Calculated properties

We ran r2SCAN on WAlO4 in P21/c and found that its transverse speed of sound in a polycrystal is 3.870 km/s and its elastic Debye temperature is 594.7 K.
We ran PBEsol on RbLiHgTe2 in Cmme and found that its transverse speed of sound in a polycrystal is 1.050 km/s and its elastic Debye temperature is 109.0 K.
When Be2CdSSe2 in Cmc21 is calculated with PBEsol, the transverse speed of sound in a polycrystal is 2.814 km/s and the elastic Debye temperature is 350.4 K.
When tetragonal AgNi7 in P4/mmm, No. 123 is calculated with PBEsol, the transverse speed of sound in a polycrystal is 3.004 km/s and the elastic Debye temperature is 447.4 K.
We ran PBEsol on triclinic Ta5NbAs2P4 in P1, No. 1 and found that its transverse speed of sound in a polycrystal is 3.261 km/s and its elastic Debye temperature is 428.4 K.
When MgGa2Se2Te2 in P1 is calculated with PBEsol, the transverse speed of sound in a polycrystal is 1.851 km/s and the elastic Debye temperature is 201.5 K.
We ran PET-OMAD-S (machine-learned potential) on monoclinic Cu4Zn2Si2SeS7 in Pm, No. 6 and found that its transverse speed of sound in a polycrystal is 2.847 km/s and its elastic Debye temperature is 362.7 K.
We ran MACE-MPA-0+D3(BJ) (machine-learned potential) on monoclinic TiSnPt2S7Te in Cm, No. 8 and found that its transverse speed of sound in a polycrystal is 1.907 km/s and its elastic Debye temperature is 231.2 K.
We ran AM05 on Sr3CaS2O2 in P4/mmm and found that its transverse speed of sound in a polycrystal is 3.362 km/s and its elastic Debye temperature is 395.9 K.
We ran PBEsol on triclinic Ag2Al2S2TeSe in P1, No. 1 and found that its transverse speed of sound in a polycrystal is 1.999 km/s and its elastic Debye temperature is 233.8 K.
When Au4SnGe3As4 in P1 is calculated with SevenNet-l3i5 (machine-learned potential), the transverse speed of sound in a polycrystal is 1.280 km/s and the elastic Debye temperature is 149.2 K.
When monoclinic Cu2B2STeSe2 in C2, No. 5 is calculated with PET-MAD-S 1.6 (machine-learned potential), the transverse speed of sound in a polycrystal is 2.935 km/s and the elastic Debye temperature is 376.5 K.
When rhombohedral In3Ga2P3As2 in R3m, No. 160 is calculated with r2SCAN, the transverse speed of sound in a polycrystal is 2.734 km/s and the elastic Debye temperature is 311.6 K.
We ran PET-OMat-S (machine-learned potential) on BaSr2NiO4 in C2/c and found that its transverse speed of sound in a polycrystal is 2.649 km/s and its elastic Debye temperature is 341.6 K.
We ran PET-OMat-S (machine-learned potential) on monoclinic CuHg2GaTeS3 in Cm, No. 8 and found that its transverse speed of sound in a polycrystal is 1.833 km/s and its elastic Debye temperature is 209.1 K.
When monoclinic Rb4Pd2AsP3 in Pm, No. 6 is calculated with MACE-MPA-0 (machine-learned potential), the transverse speed of sound in a polycrystal is 1.683 km/s and the elastic Debye temperature is 179.5 K.